DFT results

r²SCAN+SOC predicts that a neutral Zn vacancy defect (VZn) (site 4 of 4) in ordered ZnS0.25Te0.75 (R3m) (vs. pure elements, 32 atoms/cell) (remark: doubtful: it includes the strain energy of another functional's geometry) has a ΔEf of 2.38 eV.
DFT (PBEsol) gives Ti2VGe6 (C222) a bulk modulus of 135 GPa.